Simulation summary

Crystal; Case; Functional; Remark; Arrhenius activation energy of the surface reaction starting from the adsorbed state at 250 °C [eV]; log10 of the first-order rate constant for reaction of the adsorbed species, in s⁻¹, at 250 °C; log10 of the rate constant of the reverse reaction in s⁻¹ at 250 °C; E_a for desorption of the gaseous product (Arrhenius, 250 °C) [eV]; 250 °C desorption rate constant of the gaseous product, as log10(k/s⁻¹); lg of the reactive collision probability at the surface at 250 °C
amorphous SiO2 with 4.1 OH per nm²; "reaction O-H* + HfCl4 → O-HfCl3* + HCl at a full inhibitor layer of tris(dimethylamino)(methyl)silane (bound by SiMe(NMe2)3 + H* → SiC5H15N2* + C2H7N; 1.4 per nm²), less one molecule per cell,, 1.45 nm² cell, gas at 10 Pa"; transition-state theory on HSE06-D3(BJ)//r2SCAN+rVV10; "not checked against measurements; one patch of a glass that a learned potential made; the slab has a lower form; with estimated vibrations"; 0.64; 7.0; 9.7; 0.37; 12.1; 0.0